DFT results

SiH(NMe2)3 adsorbed on α-cristobalite SiO2(101) with 4.9 single silanols per nm², coverage 0.61 per nm², intact
functional: r²SCAN+rVV10
shortest O-H···N hydrogen bond length, from surface H to acceptor N: 1.62 Å
maximum change in Si–N bond length upon adsorption: 0.055 Å
maximum change in C–N bond length upon adsorption: 0.022 Å
maximum change in C–H bond length upon adsorption: -0.010 Å